DFT results

Q: What does DFT (r2SCAN) give for an In atom (bonded to 5 O; 2.93 Å from the defect) at an O vacancy (charge 0; the missing O was bonded to 1 In, 1 Ga and 2 Zn; nearest metals Zn at 1.6 Å, Ga at 1.8 Å, Zn at 1.8 Å, In at 2.9 Å and Zn at 3.4 Å) in amorphous oxide with a metal composition of In:Ga:Zn = 2:1:2 (remark: not checked against measurements; a learned potential made the glass; with the core hole its sign may differ)?
A: The In 1s BE shift (initial state only) vs. mean In BE of the defect-free film is 0.32 eV and the initial-state contribution to the In 1s binding energy shift, referenced to the same atom with no defect present is 0.11 eV.